[PET-OMat-S+D3(BJ) (machine-learned potential)] ordered Ge2.5Sn0.5N4 (space group Pm, #6), neutral missing nitrogen atom (site 4 of 8), supercell size: 28 atoms, reference: pure elements: ΔE_f = 2.49 eV
[LAK] ordered W0.25Mo0.75N (space group P-3m1, #164), neutral interstitial carbon atom, supercell size: 32 atoms, reference: pure elements (remark: doubtful: it includes the strain energy of another functional's geometry): ΔE_f = 5.26 eV
[MACE-MPA-0 (machine-learned potential)] In2AlN3 (space group P3m1), neutral In-on-Al antisite (site 2 of 2), 36-atom cell, from the pure elements: ΔE_f = 2.24 eV
[LDA] ScInAl2O6 (space group R3, #146), neutral aluminum-on-scandium antisite defect, supercell size: 40 atoms, reference: pure elements (remark: doubtful: it includes the strain energy of another functional's geometry): ΔE_f = 2.15 eV
[PET-OMat-S (machine-learned potential)] CuCrS2 (space group R3m), neutral Cr vacancy, under +3% of biaxial strain in the (0001) plane, 28-atom cell, from the pure elements: ΔE_f = 2.23 eV
[PET-OMat-S (machine-learned potential)] ZrTa2Si6 (space group C222, #21), neutral missing zirconium atom, supercell size: 36 atoms, reference: pure elements: ΔE_f = 3.83 eV
[PET-OMat-S (machine-learned potential)] cubic strontium titanium oxide, neutral missing titanium atom, supercell size: 35 atoms, reference: pure elements: ΔE_f = 14.55 eV
[GGA-PBE] MgO (magnesia) (space group Fm-3m, #225), neutral interstitial hydrogen atom, 32-atom supercell, Mg-rich conditions: ΔE_f = 3.79 eV
[GGA-PBE] TaWMo2S8 (space group Pmm2), neutral Ta interstitial, 24-atom cell, from the pure elements (remark: doubtful: it includes the strain energy of another functional's geometry): ΔE_f = 0.20 eV
[GGA-PBEsol] ordered Ga0.25Al0.75Sb0.5As0.5 (space group Amm2, #38), neutral antimony-on-aluminum antisite defect (site 2 of 2), supercell size: 32 atoms, reference: pure elements: ΔE_f = 1.97 eV
[GGA-PBE] Ba2ZnO3 (space group C2/c, #15), neutral missing oxygen atom (site 3 of 4), supercell size: 24 atoms, reference: pure elements (remark: doubtful: it includes the strain energy of another functional's geometry): ΔE_f = 4.39 eV
[r2SCAN+rVV10] ordered Sn0.5Ge0.5S0.25Se0.75 (space group Pm, #6), neutral missing selenium atom (site 3 of 6), supercell size: 32 atoms, reference: pure elements: ΔE_f = 2.61 eV
[PET-OMat-S (machine-learned potential)] ordered W0.5Mo0.5N (space group P3m1, #156), neutral missing nitrogen atom (site 1 of 4), supercell size: 32 atoms, reference: pure elements: ΔE_f = 1.18 eV
[PET-OMat-S (machine-learned potential)] VMoS2Se2 (space group P-6m2), neutral Se vacancy, 24-atom cell, from the pure elements (remark: doubtful: it includes the strain energy of another functional's geometry): ΔE_f = 1.55 eV
[GGA-PBE] Hf3SSe5 (space group P3m1, #156), neutral missing selenium atom (site 3 of 5), supercell size: 63 atoms, reference: pure elements (remark: doubtful: it includes the strain energy of another functional's geometry): ΔE_f = 3.21 eV
[GGA-PBEsol] ordered W0.5Mo0.5PAs (space group Cm, #8), neutral arsenic-on-tungsten antisite defect, supercell size: 36 atoms, reference: pure elements: ΔE_f = 3.04 eV
[r²SCAN] 2H-silicon carbide, neutral missing silicon atom, 48-atom supercell, Si-rich conditions (remark: doubtful: the cell isn't fully relaxed): ΔE_f = 7.74 eV
[LDA] CuPt-ordered InGaAs2 (space group R3m), neutral As-on-In antisite, 28-atom cell, from the pure elements (remark: doubtful: it includes the strain energy of another functional's geometry): ΔE_f = 1.58 eV
[LDA] In2GaAs2Sb (space group Cm, #8), neutral antimony-on-arsenic antisite defect, supercell size: 30 atoms, reference: pure elements (remark: doubtful: it includes the strain energy of another functional's geometry): ΔE_f = 0.18 eV
[MACE-MPA-0 (machine-learned potential)] NaLuS2 (sodium lutetium sulfide) (space group R-3m, #166), neutral missing sulfur atom, supercell size: 28 atoms, reference: pure elements: ΔE_f = 4.37 eV
[GGA-PBEsol] ordered Hf0.5Ti0.5O2 (space group Pc, #7), neutral missing oxygen atom (next to 2 Hf and 2 Ti), supercell size: 24 atoms, reference: pure elements (remark: doubtful): ΔE_f = 5.65 eV
[LDA] ordered Sn0.75Si0.25C (space group P-43m, #215), neutral missing carbon atom, supercell size: 32 atoms, reference: pure elements (remark: doubtful: it includes the strain energy of another functional's geometry): ΔE_f = 1.56 eV
[WC] InAl3C3 (space group P-6m2, #187), neutral missing carbon atom (4-fold site), supercell size: 28 atoms, reference: pure elements (remark: doubtful: it includes the strain energy of another functional's geometry): ΔE_f = -1.23 eV
[SevenNet-0 (machine-learned potential)] In2GaS4 (space group P3m1, #156), neutral missing indium atom (4-fold site), supercell size: 28 atoms, reference: pure elements (remark: doubtful: it includes the strain energy of another functional's geometry): ΔE_f = 0.23 eV
[rev-vdW-DF2] ordered WSe1.25Te0.75 (space group Pm, #6), neutral tungsten-on-tellurium antisite defect (site 2 of 3), supercell size: 24 atoms, reference: pure elements: ΔE_f = 4.91 eV
[r2SCAN+D4] Al2S3 (aluminium sulphide) (space group R-3c, #167), neutral missing sulfur atom, 40-atom supercell, S-rich conditions: ΔE_f = 4.38 eV
[r²SCAN] AuInO2 (space group R-3m, #166), neutral missing oxygen atom, supercell size: 28 atoms, reference: pure elements: ΔE_f = 2.76 eV
[LDA] NiPO3 (space group C2/m, #12), neutral missing oxygen atom (site 2 of 2), supercell size: 30 atoms, reference: pure elements (remark: not the ground state; doubtful: it includes the strain energy of another functional's geometry): ΔE_f = 2.32 eV
[GGA-PBE] Ge2SiN4 (space group Cc, #9), neutral silicon-on-germanium antisite defect (site 2 of 2), supercell size: 28 atoms, reference: pure elements: ΔE_f = -2.29 eV
[PET-OMat-S (machine-learned potential)] AgCuGa2O4 (space group P-6m2, #187), neutral missing gallium atom, supercell size: 32 atoms, reference: pure elements: ΔE_f = 7.08 eV
[PBE+D4] ordered Cd0.5Zn0.5Se0.5Te0.5 (space group R3m, #160), neutral missing cadmium atom, supercell size: 28 atoms, reference: pure elements (remark: doubtful: it includes the strain energy of another functional's geometry): ΔE_f = 3.10 eV
[r²SCAN] α-Ti (space group P63/mmc), neutral Ti interstitial, 36-atom cell, from the pure elements (remark: doubtful: it includes the strain energy of another functional's geometry): ΔE_f = 2.83 eV